Crystal	Symmetry	Case	Functional	Remark	Result
tetragonal VGa₂O₄	P4₁22	temperature: 300, grain: 50, mass of: Ga, mass: 27.0	Boltzmann equation in r2SCAN+U, with Ga's mass set to 27	without scattering by spins	b-axis κ_L at 300 K (r2SCAN+U, phonon BTE, one element's mass altered) 31.74 W/mK; phonon thermal conductivity in the c direction at 300 K from the BTE with r2SCAN+U force constants and an artificial mass for one element 32.27 W/mK; average lattice thermal conductivity for a grain size of 50 nm at 300 K (BTE, r2SCAN+U, atomic mass of one element changed) 10.38 W/mK
cubic CuPt₆Mn	Fm-3m	-	r²SCAN	-	volume per atom 14.7 Å³ per atom
orthorhombic ZnMg₂S₃	Cmc2₁	-	DD-RSH-CAM with spin-orbit coupling	-	calculated DD-RSH-CAM E_g(min. direct) − E_g(fundamental) 0.00 eV
Zr2Co2Zn	P4/mbm	-	r2SCAN+rVV10	-	enthalpy of formation -0.23 eV atom⁻¹
hexagonal Pd₇B₃	P6₃mc	-	r²SCAN	-	volume per atom 12.3 Å³ per atom
orthorhombic IrPtO₄	Cmmm	-	r²SCAN	-	enthalpy of formation -0.76 eV atom⁻¹
Hf3Nb2B6	Cmmm	(131) surface	r²SCAN	-	electron work function 4.02 eV
tetragonal W₂CaSrO₈	I-4	-	r²SCAN	-	volume per atom 13.8 Å³ per atom
MgGa2SnN4	I-42m	-	rev-vdW-DF2	-	volume per atom 12.8 Å³ per atom
orthorhombic GaY₃S₆	Cmc2₁	-	r2SCAN+rVV10	-	volumetric mass density 3.88 g/cm3; ΔE vs. competing phases -10 meV per atom; cohesive energy (E_coh) 5.48 eV atom⁻¹
tetragonal PrLiGe	P4/nmm	-	r²SCAN	4f levels left out	calculated E_g 0.00 eV
tetragonal CdBaPF	P4/nmm	-	r²SCAN	-	enthalpy of formation -2.05 eV atom⁻¹